Simulation summary

Within r²SCAN+D3(BJ), tetragonal CuAuIn₄ (P4/mmm, tetragonal) (remark: doubtful: it includes the strain energy of another functional's geometry) is found to have an energy of mixing from AuIn2 and CuIn2 in the Fm-3m structure of -2.977 meV/atom.